Mo2 S4 Te2 W1 (Cm, no. 8) by SOGGA => directionally averaged hole effective mass (harmonic mean) 1.095 m₀
Al1 Ga1 Nb2 O8 (P1̄, no. 2) by PBEsol (remark: doubtful) => directionally averaged hole effective mass (harmonic mean) 2.125 m₀
Ba2 Hg1 P2 (Cmc2₁, no. 36) by r2SCAN => directionally averaged hole effective mass (harmonic mean) 0.313 m₀
CaZn3Ta4N4O8 (P-42m) by r2SCAN => directionally averaged hole effective mass (harmonic mean) 0.407 m₀
Cd1 In1 Na1 S4 Zn1 (Cm, no. 8) by vdW-DF-cx (remark: doubtful) => directionally averaged hole effective mass (harmonic mean) 1.315 m₀
As3 Sc5 Se3 (Pmm2, no. 25) by rMS-RPBEl (remark: doubtful) => directionally averaged hole effective mass (harmonic mean) 1.956 m₀
Ba1 Si1 Sr1 (F4̄3m, no. 216) by r2SCAN+SOC (remark: doubtful) => directionally averaged hole effective mass (harmonic mean) 0.656 m₀
WSSe (Pnma), sheet, 3 layers by r2SCAN => directionally averaged hole effective mass (harmonic mean) 0.858 m₀
I4 Li1 Sc1 (C2/m, no. 12), 2D sheet, 4L by rVV10 (remark: doubtful) => directionally averaged hole effective mass (harmonic mean) 0.688 m₀
Lu4 O3 S5 (Cm, no. 8) by r2SCAN => directionally averaged hole effective mass (harmonic mean) 1.102 m₀, VRH shear modulus G 31.28 GPa, Hill Young's modulus EH 83.81 GPa, Voigt-Reuss-Hill Poisson ratio ν_VRH 0.340, longitudinal sound speed in the polycrystalline material 4.394 km/s, S-wave velocity of the polycrystalline material 2.164 km/s
WMo3Se4Te4 (Cm), sheet, 2 layers by rVV10 (remark: doubtful) => directionally averaged hole effective mass (harmonic mean) 1.493 m₀
CsAlSe2 (Ama2) by N12-SX (remark: doubtful) => directionally averaged hole effective mass (harmonic mean) 2.148 m₀